Simulation summary

At the r2SCAN level, Sn$_2$STe [No. 166] shows a lowest zone-center optical phonon frequency (negative if imaginary) of -81.16 1/cm. At the HISS level, ScRhPt2 [P4/mmm] (+2% [100] uniaxial strain) shows a lowest zone-center optical phonon frequency (negative if imaginary) of 124.7 1/cm. At the PBEsol level, AgCuGa$_2$Te$_3$S [No. 8] (biaxially strained by +3% in the (001) plane, cell otherwise fixed) shows a lowest zone-center optical phonon frequency (negative if imaginary) of 48.49 1/cm. At the MACE-MPA-0 (machine-learned potential) level, FeSi2 [Fm-3m] (-1% biaxial strain in the (111) plane) shows a lowest zone-center optical phonon frequency (negative if imaginary) of 264.9 1/cm.